transition-state theory on optB88-vdW//r2SCAN+rVV10 (no better than guessing on published processes) run on bare TiN(100) vs. a-SiO₂, σ(OH) = 4.1 nm⁻², initial uptake of W(CO)6 after the inhibitor (dimethylamino)trimethylsilane (100 Pa; a layer with a one-molecule gap in each cell wherever it stays), precursor partial pressure 10 Pa (remark: r2SCAN+rVV10 missed its lab check on sticking probabilities; first steps on ideal surfaces, not a film's selectivity; one patch of a glass that a learned potential made; the limits are for a further step that takes 1 s or no time; the slab has a lower form; this approach missed its lab check on selectivity; uptake on SiO2 is rough) finished: lower limit of lg(r_TiN(100)/r_SiO₂) at 150 °C = 12.6, lower limit of lg(r_TiN(100)/r_SiO₂) at 250 °C = 7.5, log10 of the TiN(100)/SiO₂ uptake rate ratio, upper limit, at 150 °C = 15.2, log10 of the TiN(100)/SiO₂ uptake rate ratio, upper limit, at 250 °C = 13.1